Calculations on Ga on Ti's site in rutile TiO2 (P42/mnm) (charge -1, atom: O with 2 Ti at 1.90 to 1.94 Å and 1 Ga at 1.97 Å, 2.0 Å from the defect) with PBEsol ΔSCF on r2SCAN geometries (remark: such values missed their lab check) yield a ΔBE(O 1s) vs. defect-free bulk of -0.02 eV. Calculations on an O atom (in MoO2; bonded to Mo, and to Zn of the surface; one of 2 alike) of the adsorbed product of the step MoO2Cl* → MoO2* + Cl* (earlier: MoO2Cl2 dissociates at its bond to Cl) on clean wz-ZnO(10-10) surface (at a coverage of 0.75/nm²) with HSE06 ΔSCF on r2SCAN+rVV10 geometries (remark: not checked against measurements; the product may have lower forms) yield an E_B(O 1s) − E_B(O 1s, O bonded to Mo in MoO2Cl2 gas) of -3.28 eV. With HSE06 ΔSCF on r2SCAN geometries, we obtain for Sb on the Y site (Sb_Y) in cubic Y2O3 (Ia-3) (charge +2, on the Y site with 6 O at 2.28 Å, atom: O with 1 Sb at 2.03 Å and 3 Y at 2.35 to 2.43 Å, 2.0 Å from the defect) (remark: such values missed their lab check) a ΔBE(O 1s) vs. defect-free bulk of 1.35 eV. With PBEsol ΔSCF on r2SCAN geometries, we obtain for Ti on Hf's site in monoclinic HfO2 (P21/c) (charge 0, atom: O with 1 Ti at 1.89 Å and 2 Hf at 2.11 to 2.18 Å, 1.9 Å from the defect) (remark: such values missed their lab check) an O 1s BE shift referenced to the same crystallographic site in the pristine host of 0.09 eV and an O 1s core-level binding energy shift relative to the average over O sites in the perfect crystal of -0.15 eV. With LAK ΔSCF on r2SCAN geometries, we obtain for an O atom (of a hydroxyl; neighbours In at 2.22 Å (which has 5 O), In at 2.27 Å (5 O), In at 2.33 Å (5 O); H at 0.980 Å; 0.98 Å from the defect) at an O vacancy holding two H (charge +2; as one H on metal and a hydroxyl; the missing O was bonded to 2 In, 1 Ga and 1 Zn; nearest metals Ga at 1.9 Å, In at 2.2 Å, In at 2.6 Å, Zn at 2.6 Å and Zn at 3.5 Å) in low-density a-InGaZnO4 (ρ = 4.75 g/cm³) (remark: a learned potential made the glass; without the cell's charged background, about 0.2 eV higher per unit of positive charge) a ΔE_B(O 1s) with respect to the pristine-film O average of 2.05 eV. Calculations on an O atom (bonded to 2 Si at 1.63 to 1.65 Å with an angle of 140°; 3.2 Å from the defect's centre; 2.3 Å into the amorphous SiO2 from the interface at the Ga face (0001) of GaN) at an O vacancy (charge 0; 4.4 Å into the amorphous SiO2 from the interface at the Ga face (0001) of GaN) in a stack of SiO2 on the polar faces of GaN with r2SCAN ΔSCF on HSE06 geometries (remark: atoms' shifts narrowly missed their lab check; one small model of the interface) yield a ΔBE (O 1s, same atom, with defect minus without) of 0.00 eV. With PBEsol ΔSCF on r2SCAN geometries, we obtain for an O atom (bonded to 2 Hf at 1.99 Å with an angle of 109°; 2.0 Å from the defect's centre; 1.8 Å into the monoclinic HfO2(010) from the electrode's outer plane) at a W vacancy (in the electrode's outer plane) in a stack of monoclinic HfO2(010) between W(110) electrodes with 5.6 more O per nm² (remark: atoms' shifts narrowly missed their lab check; one small model of the interface) a ΔBE (O 1s, same atom, with defect minus without) of -0.67 eV, an initial-state O 1s binding energy shift relative to the same atom in the defect-free structure of -0.80 eV and a screening part of the defect-induced O 1s core-level shift (same atom, with vs. without the defect) of 0.13 eV. With PBEsol ΔSCF on HSE06 geometries, we obtain for an O atom (bonded to 3 Al at 1.77 to 1.84 Å; 2.6 Å from the defect's centre; 3.8 Å into the amorphous Al2O3 from the interface) at an O vacancy (charge +2; 5.2 Å into the amorphous Al2O3 from the interface) in a stack of a-ZrO2 on a-Al2O3 (remark: atoms' shifts narrowly missed their lab check; one small model of the interface; includes a wider rearrangement of the stack) a ΔBE (O 1s, same atom, with defect minus without) of 0.53 eV, an initial-state O 1s binding energy shift relative to the same atom in the defect-free structure of 0.52 eV and a screening part of the defect-induced O 1s core-level shift (same atom, with vs. without the defect) of 0.01 eV. Calculations on an O atom (neighbours Ga at 1.92 Å (which has 4 O), Ga at 1.93 Å (6 O), In at 2.23 Å (4 O), In at 2.62 Å (7 O); 2.34 Å from the defect) at an O vacancy (charge 0; the missing O was bonded to 2 In and 1 Ga; nearest metals In at 1.5 Å, In at 1.8 Å, Ga at 1.9 Å, Ga at 3.5 Å and In at 3.6 Å) in amorphous InGaO_x (In/Ga = 2/1) with r2SCAN ΔSCF (remark: not checked against measurements; a learned potential made the glass) yield a ΔE_B(O 1s) with respect to the pristine-film O average of -0.26 eV. With r2SCAN ΔSCF, we obtain for F on the O site (F_O) in corundum (Al2O3) (charge -1, atom: O with 3 Al at 1.81 to 1.85 Å and 1 F at 2.23 Å, 2.2 Å from the defect) (remark: such values missed their lab check) a ΔBE(O 1s) vs. defect-free bulk of -1.21 eV, an O 1s initial-state CLS vs. defect-free bulk of -1.24 eV and a final-state contribution to the O 1s core-level shift relative to the perfect crystal of 0.03 eV. With LAK ΔSCF on r2SCAN geometries, we obtain for an O atom (neighbours Zn at 2.00 Å (which has 3 O), In at 2.06 Å (5 O), In at 2.11 Å (5 O); 2.92 Å from the defect) at an O vacancy (charge 0; the missing O was bonded to 3 In and 1 Zn; nearest metals Zn at 1.8 Å, In at 1.9 Å, In at 2.1 Å, In at 2.2 Å and In at 3.6 Å) in a-In–Ga–Zn–O with cation ratio In:Ga:Zn = 2:1:1 (remark: not checked against measurements; a learned potential made the glass; includes a lasting rearrangement of the glass) a ΔE_B(O 1s) with respect to the pristine-film O average of -0.75 eV. Calculations on an O atom (neighbours Zn at 1.94 Å (which has 4 O), Zn at 1.96 Å (4 O), Zn at 1.97 Å (4 O), Zn at 2.05 Å (5 O)) in a-In–Ga–Zn–O with cation ratio In:Ga:Zn = 1:1:4 (quenched structure 4, no defects) with HSE06 ΔSCF on r2SCAN geometries (remark: not checked against measurements; a learned potential made the glass) yield a ΔE_B(O 1s) with respect to the pristine-film O average of -0.14 eV. With PBEsol ΔSCF on HSE06 geometries, we obtain for an O atom (bonded to 1 Al at 1.71 Å and 2 Zn at 1.90 to 1.93 Å; 4.3 Å from the defect's centre; 0.1 Å into the amorphous Al2O3 from the interface) at an O vacancy with 2 N in place of 2 O beside it (charge 0; 1.3 Å into the amorphous Al2O3 from the interface) in a stack of a-Al2O3 on a-InGaZn4O7 (remark: atoms' shifts narrowly missed their lab check; one small model of the interface; includes a wider rearrangement of the stack; atoms move off their sites) a ΔBE (O 1s, same atom, with defect minus without) of 0.01 eV, an initial-state O 1s binding energy shift relative to the same atom in the defect-free structure of 0.05 eV and a screening part of the defect-induced O 1s core-level shift (same atom, with vs. without the defect) of -0.04 eV. Calculations on an O atom (in C6H19GaHfN3O2; bonded to Ga and Hf) of the adsorbed product of the step Ga-O-H* + Hf(NMe2)4 → Ga-O-Hf(NMe2)3* + HNMe2 (earlier: GaMe3 binds at O-H and loses Me as CH4, then H2O replaces the grafted group's Me with OH, releasing CH4 (twice)) on α-cristobalite SiO2 (101) with silanol number α_OH = 4.9 nm⁻² (single silanols) (at a coverage of 0.61/nm²) with PBEsol ΔSCF on r2SCAN+rVV10 geometries (remark: not checked against measurements; the product may have lower forms) yield a shift in O 1s core ionisation energy relative to oxygen attached to 2 H in H2O gas of -3.76 eV. Calculations on interstitial O in MgO (Fm-3m) (charge -2, atom: O with 4 Mg at 1.83 Å and 4 O at 2.31 Å, part of the defect) with r2SCAN ΔSCF (remark: such values missed their lab check) yield a ΔBE(O 1s) vs. defect-free bulk of -4.42 eV, an O 1s initial-state CLS vs. defect-free bulk of -4.78 eV and a final-state contribution to the O 1s core-level shift relative to the perfect crystal of 0.36 eV. With r2SCAN ΔSCF, we obtain for an O atom (neighbours Ga at 1.84 Å (which has 4 O), In at 2.03 Å (5 O), Zn at 2.13 Å (5 O); 2.58 Å from the defect) at interstitial H (charge -1; as H on metal; nearest metals Zn at 1.7 Å, In at 1.8 Å, Ga at 2.8 Å, In at 3.2 Å and Zn at 3.2 Å) in a-In–Ga–Zn–O with cation ratio In:Ga:Zn = 1:3:2 (remark: not checked against measurements; a learned potential made the glass; the structure isn't a minimum in HSE06; usually not the lowest form at this charge; without the cell's charged background, about 0.2 eV higher per unit of positive charge) a ΔE_B(O 1s) with respect to the pristine-film O average of -0.31 eV. Calculations on an O atom (neighbours Ga at 1.85 Å (which has 4 O), Zn at 1.97 Å (3 O), Zn at 2.06 Å (3 O), Zn at 2.09 Å (5 O); 2.75 Å from the defect) at an O vacancy (charge 0; the missing O was bonded to 1 Ga and 2 Zn; nearest metals Ga at 1.5 Å, Zn at 1.6 Å, Zn at 2.0 Å, Ga at 3.1 Å and Zn at 3.6 Å) in amorphous GaZnO_x (Ga/Zn = 1/2) with LAK ΔSCF on r2SCAN geometries (remark: not checked against measurements; a learned potential made the glass) yield a ΔE_B(O 1s) with respect to the pristine-film O average of -0.40 eV. With HSE06 ΔSCF on r2SCAN geometries, we obtain for an O atom (of a hydroxyl; neighbours In at 2.17 Å (which has 5 O), In at 2.30 Å (6 O), In at 2.52 Å (6 O); H at 0.992 Å; 0.99 Å from the defect) at interstitial H (charge -1; as a hydroxyl; nearest metals In at 2.6 Å, Ga at 2.7 Å, In at 2.8 Å, In at 2.9 Å and In at 2.9 Å) in a-In–Ga–Zn–O with cation ratio In:Ga:Zn = 2:2:1 (remark: a learned potential made the glass; the structure isn't a minimum in HSE06; metals trap two of the electrons, and in HSE06 such forms are almost never as stable as charge +1; includes a lasting rearrangement of the glass; without the cell's charged background, about 0.2 eV higher per unit of positive charge) a ΔE_B(O 1s) with respect to the pristine-film O average of 0.61 eV. With LAK ΔSCF on r2SCAN geometries, we obtain for an O atom (of a hydroxyl; neighbours In at 2.12 Å (which has 5 O), Zn at 2.24 Å (5 O), In at 2.28 Å (6 O); H at 1.009 Å; 1.01 Å from the defect) at interstitial H (charge +1; as a hydroxyl; nearest metals Zn at 2.5 Å, In at 2.7 Å, In at 2.7 Å, In at 2.7 Å and Zn at 2.9 Å) in a-In–Ga–Zn–O with cation ratio In:Ga:Zn = 2:1:3 (remark: a learned potential made the glass; includes a lasting rearrangement of the glass; without the cell's charged background, about 0.2 eV higher per unit of positive charge) a ΔE_B(O 1s) with respect to the pristine-film O average of 1.29 eV. With LAK ΔSCF on r2SCAN geometries, we obtain for an O atom (of a hydroxyl; neighbours Ga at 1.92 Å (which has 5 O), Zn at 2.07 Å (5 O); H at 0.971 Å; 0.97 Å from the defect) at interstitial H (charge -1; as a hydroxyl; nearest metals Ga at 2.4 Å, Zn at 2.5 Å, Zn at 2.5 Å, In at 2.6 Å and Ga at 2.8 Å) in a-In–Ga–Zn–O with cation ratio In:Ga:Zn = 1:2:1 (remark: a learned potential made the glass; metals trap two of the electrons, and in HSE06 such forms are almost never as stable as charge +1; without the cell's charged background, about 0.2 eV higher per unit of positive charge) a ΔE_B(O 1s) with respect to the pristine-film O average of 1.44 eV. With r2SCAN ΔSCF, we obtain for an O atom (neighbours Ga at 1.83 Å (which has 4 O), Zn at 1.86 Å (4 O), In at 2.17 Å (6 O); 2.95 Å from the defect) at an O vacancy (charge 0; the missing O was bonded to 2 In and 1 Zn; nearest metals In at 1.6 Å, In at 2.3 Å, Ga at 2.8 Å, Zn at 2.9 Å and Ga at 3.4 Å) in a-In–Ga–Zn–O with cation ratio In:Ga:Zn = 3:2:1 (remark: not checked against measurements; a learned potential made the glass) a ΔE_B(O 1s) with respect to the pristine-film O average of 0.02 eV. Calculations on an O atom (in OH; bonded to H, and to Si of the surface; accepting an H bond from O) of reacted O2 (split into 2 × OH (with H from the slab, on Si)) on H/4H-SiC(0001) (1 ML, atop Si) (at a coverage of 1.02/nm²) with PBEsol ΔSCF on r2SCAN+rVV10 geometries (remark: not checked against measurements; other products may be lower) yield a shift in O 1s core ionisation energy relative to oxygen attached to 2 H in H2O gas of -2.31 eV. Calculations on an O atom (in C5CrO5; bonded to C; one of 3 alike) of reacted Cr(CO)6 (split into C5CrO5 (on Ru) and CO (on Ru)) on Ru(0001), with a quarter layer of O in hcp hollows (2×2) (coverage 0.99 per nm²) with RPBE ΔSCF on r2SCAN+rVV10 geometries (remark: not checked against measurements; other products may be lower) yield an O 1s binding energy shift relative to O bonded to C in gas-phase Cr(CO)6 (work function of the adsorbate-free surface added) of -2.36 eV. Calculations on an O atom (bonded to 1 H at 0.97 Å, 1 Zn at 1.99 Å and 2 Hf at 2.23 to 2.75 Å; bonded to the added H; 0.1 Å into the amorphous InGaZn4O7 from the interface) at an O vacancy with added 2 H (charge +2; 0.1 Å into the amorphous InGaZn4O7 from the interface) in a stack of a-HfO2 on a-InGaZn4O7 with HSE06 ΔSCF (remark: atoms' shifts narrowly missed their lab check; one small model of the interface; includes a wider rearrangement of the stack) yield an E_B − ⟨E_B⟩ for O 1s (average taken inside the amorphous InGaZn4O7 without the defect) of 1.55 eV. With r2SCAN ΔSCF on r2SCAN+rVV10 geometries, we obtain for an O atom (bonded to Ru) of intact adsorbed RuO4 on non-crystalline Si3N4 functionalized with NH2 at 4.3 groups/nm² and NH at 4.3 groups/nm² (at a coverage of 0.86/nm²) (remark: not checked against measurements; one small patch, and a learned potential made the glass; the surface is metastable, as it has a lower form; a bond of the surface opens; less sure, as electrons probably drifted into a level that the hole pulls down; about the mean of a spin-split line) an E_B(O 1s) − E_B(O 1s, O bonded to Ru in RuO4 gas) of -5.76 eV and a final-state term of ΔBE(O 1s) vs. gas-phase RuO4 (reference O bonded to Ru) of -2.72 eV. With r2SCAN ΔSCF, we obtain for the O atom (of those within 4 Å) whose 1s level changes most at an O vacancy (charge 0) in amorphous GaZnO_x (Ga/Zn = 1/5) (remark: not checked against measurements; a learned potential made the glass) a ΔE_B(O 1s) relative to the O average in the defect-free film (mean of 8 sites) of -0.27 eV, an O 1s core-level binding energy shift relative to the O average in the defect-free film (minimum over 8 sites) of -0.84 eV, a maximum ΔE_B(O 1s) over 8 sites, referenced to the mean for O in the defect-free film of 0.34 eV and an O 1s XPS BE shift variability between sites (1 SD, n = 8) of 0.38 eV. With r2SCAN ΔSCF, we obtain for an O atom (neighbours Ga at 1.87 Å (which has 4 O), Ga at 1.88 Å (4 O), Zn at 2.07 Å (4 O); 3.44 Å from the defect) at interstitial H (charge -1; as H on metal; nearest metals Zn at 1.6 Å, Ga at 2.4 Å, Zn at 2.8 Å, Zn at 2.9 Å and Zn at 3.0 Å) in a-In–Ga–Zn–O with cation ratio In:Ga:Zn = 1:3:6 (remark: not checked against measurements; a learned potential made the glass; usually not the lowest form at this charge; without the cell's charged background, about 0.2 eV higher per unit of positive charge) a ΔE_B(O 1s) with respect to the pristine-film O average of 0.38 eV. With PBEsol ΔSCF on HSE06 geometries, we obtain for an O atom (bonded to 3 In at 2.08 to 2.17 Å; 6.4 Å into the amorphous In2O3 from the interface) in a stack of a-HfO2 on a-In2O3 (remark: atoms' shifts narrowly missed their lab check; one small model of the interface) an O 1s binding energy shift relative to the average inside the amorphous In2O3 of -0.02 eV, an initial-state component of the oxygen 1s chemical shift from the mean peak position inside the amorphous In2O3 of -0.01 eV and an O 1s binding-energy shift due to final-state effects (reference: average line inside the amorphous In2O3 film) of -0.01 eV. Calculations on an O atom (bonded to 1 S at 1.57 Å and 1 Si at 1.69 Å with an angle of 148°; 0.0 Å from the defect's centre; 0.3 Å into the amorphous SiO2 from the interface) at an O dangling bond (backed by one Si) (charge +1; 0.3 Å into the amorphous SiO2 from the interface) in a stack of amorphous SiO2 on monolayer MoS2 with r2SCAN ΔSCF on HSE06+D3(BJ) geometries (remark: atoms' shifts narrowly missed their lab check; one small model of the interface; atoms move off their sites) yield an E_B − ⟨E_B⟩ for O 1s (average taken inside the amorphous SiO2 without the defect) of 0.73 eV. Calculations on an O atom (of a hydroxyl; neighbours Ga at 1.87 Å (which has 4 O), Ga at 2.11 Å (6 O), Ga at 2.22 Å (5 O); H at 1.008 Å; 1.01 Å from the defect) at an O vacancy holding two H (charge +2; as one H on metal and a hydroxyl; the missing O was bonded to 1 In and 2 Ga; nearest metals Ga at 1.6 Å, Ga at 2.0 Å, In at 2.6 Å, Ga at 3.2 Å and Ga at 3.3 Å) in a-In–Ga–Zn–O with cation ratio In:Ga:Zn = 1:4:1 with LAK ΔSCF on r2SCAN geometries (remark: a learned potential made the glass; without the cell's charged background, about 0.2 eV higher per unit of positive charge) yield a ΔE_B(O 1s) with respect to the pristine-film O average of 1.34 eV. With LAK ΔSCF on r2SCAN geometries, we obtain for an O atom (of a hydroxyl; neighbours In at 2.23 Å (which has 6 O), In at 2.26 Å (6 O), In at 2.29 Å (6 O); H at 0.973 Å; 0.97 Å from the defect) at interstitial H (charge -1; as a hydroxyl; nearest metals In at 2.7 Å, In at 2.9 Å, In at 2.9 Å, In at 3.0 Å and In at 3.2 Å) in In2O3 with an amorphous structure (remark: a learned potential made the glass; the structure isn't a minimum in HSE06; it may ionize in a larger cell; metals trap two of the electrons, and in HSE06 such forms are almost never as stable as charge +1; includes a lasting rearrangement of the glass; without the cell's charged background, about 0.2 eV higher per unit of positive charge) a ΔE_B(O 1s) with respect to the pristine-film O average of 1.53 eV. Calculations on an O atom (of a hydroxyl; neighbours Zn at 2.12 Å (which has 4 O), In at 2.22 Å (6 O), In at 2.23 Å (5 O); H at 0.975 Å; 0.97 Å from the defect) at interstitial H (charge +1; as a hydroxyl; nearest metals In at 2.5 Å, Zn at 2.6 Å, In at 2.8 Å, In at 2.8 Å and Zn at 2.8 Å) in a-In–Ga–Zn–O with cation ratio In:Ga:Zn = 3:1:1 with LAK ΔSCF on r2SCAN geometries (remark: a learned potential made the glass; includes a lasting rearrangement of the glass; without the cell's charged background, about 0.2 eV higher per unit of positive charge) yield a ΔE_B(O 1s) with respect to the pristine-film O average of 1.80 eV.